DFT results

| formula | symmetry | system | functional | magnetic moment [μ_B/atom] | expt. |
|---|---|---|---|---|---|
| VFeO3 | R3c | - | hybrid DFT (HSE06) | 1.40 | VFeO3 (phase not stated): saturation moment per atom 0.03 μB (4.2 K, at 11 kG, weak net moment, vibrating coil magnetometer) |
| trigonal SrCuO₆I | P312 | uniaxial strain ∥ [1-100]: +1.5%, transverse dimensions constant | AM05 | 0.00 | - |